Computed values

Pb2FeNbO6 in Amm2, neutral Pb vacancy, 30-atom cell; r2SCAN-L (remark: not the ground state); average DOS within approximately ±0.4 eV of the Fermi level: 0.134 states/eV per atom; spin polarization near EF: -1.51 %; cell spin magnetic moment: 11.93 μ_B; largest single-site spin moment (m_max): 3.457 μ_B
LuScPd2 in Immm, No. 71; HSE06; average DOS within approximately ±0.4 eV of the Fermi level: 0.492 states/eV per atom
L12 MnNi3, vanadium dopant on a Ni site, 1/24 substitution; PBEsol (remark: doubtful); average DOS within approximately ±0.4 eV of the Fermi level: 1.069 states/eV per atom; spin polarization near EF: 12.29 %; cell spin magnetic moment: 34.24 μ_B; largest single-site spin moment (m_max): 3.075 μ_B
Ta2Nb4MoC7 in R-3m, No. 166; r2SCAN+D3(BJ); average DOS within approximately ±0.4 eV of the Fermi level: 0.379 states/eV per atom
In6N3PAs2 in P3m1, No. 156, Mg dopant on an In site (Mg_In) (site 1 of 6), 1/18 substitution; HSE03; average DOS within approximately ±0.4 eV of the Fermi level: 0.127 states/eV per atom
ordered Cu2Te0.5Se2.5 in Pmmn, No. 59, neutral Te vacancy (V_Te), periodic cell with 40 atoms; r2SCAN; average DOS within approximately ±0.4 eV of the Fermi level: 0.524 states/eV per atom
Hf3Ge2 in P4/mbm, No. 127, W dopant on a Hf site (W_Hf) (6-fold site), 1/18 substitution; HSE06; average DOS within approximately ±0.4 eV of the Fermi level: 0.450 states/eV per atom
La2YSb2 in P4/mbm, No. 127, Sn dopant on a Sb site (Sn_Sb), 1/16 substitution; r2SCAN+SOC; average DOS within approximately ±0.4 eV of the Fermi level: 0.809 states/eV per atom